Computed values

| Formula | Symmetry | Functional | Average volume per atom [Å³ per atom] |
|---|---|---|---|
| Ca<sub>2</sub>Ir<sub>4</sub>ZnAs<sub>3</sub> | P-4m2 | r2SCAN meta-GGA | 17.7 |